compound, space group, system, functional, remark, result
ordered Cd₀.₂Zn₀.₈S, I4̄m2, at the lattice parameters of CdZn₄Se₅, GGA-PBE, -, mean distance to the nearest neighbour 2.507 Å; mean distance from the S site to its 4 nearest neighbours 2.526 Å
Fe₂AsI, -, "2D sheet, uniaxial strain εyy = +0.5%, y in-plane and ⊥ shortest lattice vector", GGA-PBE, -, mean distance to the nearest neighbour 2.513 Å; height between the outermost atoms 3.671 Å; shortest distance from I to its first shell of neighbours 2.755 Å; longest distance from I to its first shell of neighbours 2.755 Å; transverse strain in the plane -0.260 %
HfSi₃C₂Ge₂, P3m1, at the lattice parameters of PbSi₃C₂Ge₂, GGA-PBE, -, mean distance to the nearest neighbour 2.237 Å; mean distance from the Hf site to its 10 nearest neighbours 3.109 Å
SnHgS₂, P6̄m2, at the lattice parameters of CdSnS₂, rev-vdW-DF2, -, mean distance to the nearest neighbour 2.565 Å; mean distance from the Hg site to its 3 nearest neighbours 2.442 Å
ordered In₀.₅Ga₀.₅S, -, "2D sheet, in-plane strain: -3%, biaxial", GGA-PBEsol, -, mean distance to the nearest neighbour 2.399 Å; height between the outermost atoms 5.028 Å; shortest distance from S to its first shell of neighbours 2.336 Å; longest distance from S to its first shell of neighbours 2.462 Å
C15 ZrFe2, Fd-3m, "-2.25% uniaxial strain along [110], other dimensions held", GGA-PBEsol, -, mean distance to the nearest neighbour 2.554 Å; shortest distance from Zr to its first shell of neighbours 2.827 Å; longest distance from Zr to its first shell of neighbours 2.997 Å
Bi₄CuSnTe₈, -, 2D sheet, r²SCAN, -, mean distance to the nearest neighbour 2.956 Å; height between the outermost atoms 11.47 Å; lattice constant a 4.348 Å; lattice constant b 7.571 Å; mean distance from the Cu site to its 3 nearest neighbours 2.512 Å
tetragonal ReCsO₄, I4₁/amd, -, GGA-PBEsol, doubtful, mean distance to the nearest neighbour 1.968 Å
ZrNbO₄, P4/mmm, "+3.6% [110] uniaxial strain, lateral dimensions fixed", GGA-PBEsol, -, mean distance to the nearest neighbour 2.183 Å; shortest distance from O to its first shell of neighbours 2.177 Å; longest distance from O to its first shell of neighbours 2.602 Å
ordered In₀.₂₅Sc₀.₇₅N, Pm, at the lattice parameters of InGa₃N₄, GGA-PBEsol, -, mean distance to the nearest neighbour 1.985 Å; mean distance from the Sc site to its 4 nearest neighbours 1.985 Å
CdSn3O4, -, "sheet, +1% uniaxial strain in its plane, at right angles to a shortest lattice vector", GGA-PBEsol, -, mean distance to the nearest neighbour 2.210 Å; height between the outermost atoms 2.240 Å; shortest distance from Cd to its first shell of neighbours 2.190 Å; longest distance from Cd to its first shell of neighbours 2.190 Å; transverse strain in the plane -0.003 %
V₃Ta₂C₅, P6̄m2, at the lattice parameters of Ta₂Nb₃C₅, GGA-PBEsol, -, mean distance to the nearest neighbour 2.237 Å; mean distance from the V site to its 6 nearest neighbours 2.220 Å
Pt₃Ta, Pmmn, "(001) in-plane biaxial strain of -3%, no out-of-plane cell relaxation", r²SCAN, -, mean distance to the nearest neighbour 2.700 Å; shortest distance from Pt to its first shell of neighbours 2.698 Å; longest distance from Pt to its first shell of neighbours 2.823 Å
ordered Hf₀.₅Ti₀.₅Si, P2₁/m, "+2% [010] uniaxial strain, lateral dimensions fixed", DFT-LDA, -, mean distance to the nearest neighbour 2.524 Å; shortest distance from Hf to its first shell of neighbours 2.621 Å; longest distance from Hf to its first shell of neighbours 2.797 Å
Cu3PS4, Pmn21, +6.75% shear strain between [100] and [001], GGA-PBEsol, -, mean distance to the nearest neighbour 2.152 Å; shortest distance from Cu to its first shell of neighbours 2.240 Å; longest distance from Cu to its first shell of neighbours 2.300 Å
B27 TiSi, -, under +1.2% shear between [100] and [010], GGA-PBE, -, mean distance to the nearest neighbour 2.485 Å; shortest distance from Si to its first shell of neighbours 2.402 Å; longest distance from Si to its first shell of neighbours 2.768 Å
HfGeO₄, Pmmn, -, GGA-PBE, -, mean distance to the nearest neighbour 1.933 Å; mean distance from the Ge site to its 4 nearest neighbours 1.919 Å
ordered Sn₀.₅Ge₀.₅Se, -, "2D sheet, in-plane strain: +2.4%, biaxial", GGA-PBE, -, mean distance to the nearest neighbour 2.623 Å; height between the outermost atoms 2.666 Å; shortest distance from Ge to its first shell of neighbours 2.541 Å; longest distance from Ge to its first shell of neighbours 2.702 Å
ordered AlSe₀.₅S₀.₅, -, "2D sheet, in-plane strain: +6%, biaxial", GGA-PBEsol, -, mean distance to the nearest neighbour 2.408 Å; height between the outermost atoms 4.794 Å; shortest distance from Se to its first shell of neighbours 2.496 Å; longest distance from Se to its first shell of neighbours 2.514 Å
D03 GaFe₃, -, at the lattice parameters of Fe₃Al, GGA-PBE, -, mean distance to the nearest neighbour 2.485 Å; mean distance from the Ga site to its 8 nearest neighbours 2.485 Å
ReMoTe₄, Cm, under +1.5% shear between [010] and [100], PBE+D3(BJ), -, mean distance to the nearest neighbour 2.684 Å; shortest distance from Re to its first shell of neighbours 2.650 Å; longest distance from Re to its first shell of neighbours 3.392 Å
HfN, P6₃/mmc, -, GGA-PBEsol, doubtful, mean distance to the nearest neighbour 2.251 Å
Hf2NbN3, P-3m1, "+4.5% uniaxial strain along [0001], other dimensions held", GGA-PBEsol, -, mean distance to the nearest neighbour 2.244 Å; shortest distance from Nb to its first shell of neighbours 2.271 Å; longest distance from Nb to its first shell of neighbours 2.271 Å
CdPb₅Te₆, C2/m, "+2% [100] uniaxial strain, lateral dimensions fixed", GGA-PBEsol, -, mean distance to the nearest neighbour 3.130 Å; shortest distance from Cd to its first shell of neighbours 3.055 Å; longest distance from Cd to its first shell of neighbours 3.134 Å
ordered Ge₀.₅Si₀.₅O₂, Cmmm, under +2.25% shear between [001] and [100], GGA-PBEsol, -, mean distance to the nearest neighbour 1.806 Å; shortest distance from O to its first shell of neighbours 1.798 Å; longest distance from O to its first shell of neighbours 1.926 Å
CuPt-ordered GaAlAs2, R3m, "+2% biaxial strain in the (0001) plane, other dimensions held", GGA-PBE, -, mean distance to the nearest neighbour 2.503 Å; shortest distance from As to its first shell of neighbours 2.497 Å; longest distance from As to its first shell of neighbours 2.529 Å
CoCuBaAs₂, I4̄m2, "(001) in-plane biaxial strain of -3%, no out-of-plane cell relaxation", GGA-PBE, -, mean distance to the nearest neighbour 2.566 Å; shortest distance from Cu to its first shell of neighbours 2.371 Å; longest distance from Cu to its first shell of neighbours 2.371 Å
In₂Pd₂AgAu, P6̄m2, at the lattice parameters of AuAgCu₂In₂, GGA-PBE, -, mean distance to the nearest neighbour 2.747 Å; mean distance from the Pd site to its 14 nearest neighbours 3.029 Å
Na₂O, Pn3̄m, at the lattice parameters of Ag₂O, DFT-LDA, -, mean distance to the nearest neighbour 2.009 Å; mean distance from the Na site to its 2 nearest neighbours 2.009 Å
Al₂ScLuO₆, P4/mmm, at the lattice parameters of LuYAl₂O₆, GGA-PBEsol, -, mean distance to the nearest neighbour 1.980 Å; mean distance from the Sc site to its 12 nearest neighbours 2.585 Å
Sn₂Cu₅Ag, Pm, "+1.5% [100] uniaxial strain, lateral dimensions fixed", DFT-LDA, -, mean distance to the nearest neighbour 2.602 Å; shortest distance from Ag to its first shell of neighbours 2.627 Å; longest distance from Ag to its first shell of neighbours 2.983 Å
InCuSe₂, I4̄2d, at the lattice parameters of CuGaSe₂, GGA-PBE, -, mean distance to the nearest neighbour 2.399 Å; mean distance from the In site to its 4 nearest neighbours 2.569 Å